{"compound": "2H-CuScO2", "space_group": "P6_3/mmc", "method": "r2SCAN+U", "bulk modulus [GPa]": 148}
{"compound": "alpha-MoO3", "space_group": "Pnma", "method": "DFT (r2SCAN)", "bulk modulus [GPa]": 42}
{"compound": "Ta8MoGa2Ge", "space_group": "Cccm", "method": "DFT (r2SCAN)", "bulk modulus [GPa]": 198}
{"compound": "Zn4Al13O22(NO2)2F", "space_group": "P-1", "method": "r2SCAN+rVV10", "bulk modulus [GPa]": 164}
{"compound": "CaZnGaAs2", "space_group": "R-3m", "method": "DFT (r2SCAN)", "bulk modulus [GPa]": 63}
{"compound": "ordered MnFe2Ge0.25Si0.75", "space_group": "R-3m", "method": "DFT (r2SCAN)", "bulk modulus [GPa]": 209}
{"compound": "Hf2BTe MAX phase", "method": "DFT (r2SCAN)", "bulk modulus [GPa]": 129}
{"compound": "Cs4Mg3Br2Cl8", "space_group": "Cmce", "method": "DFT (r2SCAN)", "bulk modulus [GPa]": 18}
{"compound": "SnSb4As3", "space_group": "R3m", "method": "DFT (r2SCAN)", "bulk modulus [GPa]": 35}
{"compound": "LaZn2PN4", "space_group": "I-42m", "method": "DFT (r2SCAN)", "bulk modulus [GPa]": 165}
{"compound": "HgZn4Te5", "space_group": "P21", "method": "r2SCAN+rVV10", "bulk modulus [GPa]": 50}
{"compound": "Na2MoO4", "space_group": "Fd-3m", "method": "DFT (r2SCAN)", "bulk modulus [GPa]": 60}
{"compound": "ZnCoAlO4", "space_group": "Imma", "method": "DFT (r2SCAN)", "bulk modulus [GPa]": 220}
{"compound": "CaCoO3", "space_group": "Pnma", "method": "DFT (r2SCAN)", "bulk modulus [GPa]": 189}
{"compound": "TlAgAl2Si2O8", "space_group": "R3", "method": "DFT (r2SCAN)", "bulk modulus [GPa]": 43}
{"compound": "TlCu3In6SiTe13", "space_group": "P1", "method": "r2SCAN+rVV10", "bulk modulus [GPa]": 27}